Calculated properties

crystal	case	method	remark	result
low quartz (SiO₂)	-	non-SCC DFTB (tight binding)	-	energy relative to the P41212 structure -1.77 meV/atom
brannerite-type ZnV₂O₆	-1% uniaxial strain along [001]	vdW-DF-cx	doubtful	electron effective mass 1.60 m_e